{"compound": "SrNi6Ga12", "space_group": "R-3m", "method": "r²SCAN", "CIELAB lightness L*": 81, "a* (CIELAB colour)": 1, "CIELAB b*": 2, "CIE 1976 a,b chroma": 2}
{"compound": "Ca1 Sc1 Sn2", "space_group": "Amm2", "method": "r²SCAN", "CIELAB lightness L*": 74, "a* (CIELAB colour)": -3, "CIELAB b*": -3, "CIE 1976 a,b chroma": 4}
{"compound": "Sc2SnN", "space_group": "R-3m", "method": "r²SCAN", "CIELAB lightness L*": 77, "a* (CIELAB colour)": -1, "CIELAB b*": 6, "CIE 1976 a,b chroma": 6}
{"compound": "La1 P1 Y2", "space_group": "R-3m", "method": "r²SCAN+rVV10", "CIELAB lightness L*": 71, "a* (CIELAB colour)": 4, "CIELAB b*": 1, "CIE 1976 a,b chroma": 4}
{"compound": "Al3 Ga2 Zr1", "space_group": "C2/c", "method": "r²SCAN", "CIELAB lightness L*": 83, "a* (CIELAB colour)": 0.00, "CIELAB b*": -1, "CIE 1976 a,b chroma": 1}
{"compound": "Ta4 W3", "space_group": "Cm", "method": "r²SCAN", "CIELAB lightness L*": 78, "a* (CIELAB colour)": 0.00, "CIELAB b*": 2, "CIE 1976 a,b chroma": 2}
{"compound": "La2Pt4Ga3", "space_group": "Cmce", "method": "r²SCAN", "CIELAB lightness L*": 75, "a* (CIELAB colour)": 1, "CIELAB b*": 3, "CIE 1976 a,b chroma": 4}
{"compound": "Pd6 Pt1 W1", "space_group": "Amm2", "method": "r²SCAN", "CIELAB lightness L*": 83, "a* (CIELAB colour)": -1, "CIELAB b*": 1, "CIE 1976 a,b chroma": 1}
{"compound": "Cu4 Ge3 La2 Sn1", "space_group": "P-4m2", "method": "r²SCAN", "CIELAB lightness L*": 77, "a* (CIELAB colour)": -1, "CIELAB b*": 2, "CIE 1976 a,b chroma": 2}
{"compound": "Ag1 Ru4 Ti5", "space_group": "P4/mmm", "method": "r²SCAN", "CIELAB lightness L*": 80, "a* (CIELAB colour)": 1, "CIELAB b*": -1, "CIE 1976 a,b chroma": 2}
{"compound": "Al4 La1 Y5", "space_group": "P4/mmm", "method": "r²SCAN", "CIELAB lightness L*": 82, "a* (CIELAB colour)": -1, "CIELAB b*": 2, "CIE 1976 a,b chroma": 2}
{"compound": "As1 O1 Pd1 Y1", "space_group": "P4/nmm", "method": "r²SCAN", "CIELAB lightness L*": 58, "a* (CIELAB colour)": -11, "CIELAB b*": -11, "CIE 1976 a,b chroma": 16}